With DFT-r2SCAN, we obtain for Ba8Au3N (space group C222, orthorhombic) a minimum Ba–N interatomic distance of 2.81 angstrom and a minimum Ba–Au interatomic distance of 3.24 angstrom.
Calculations on Te17Se12 (space group P1) with r²SCAN+rVV10 yield a distance to the convex hull of 124 meV/atom, a cohesive energy of 2.48 eV/atom, a ρ_calc of 5.14 g/cm³ and a formation energy with SOC of 0.105 eV/atom.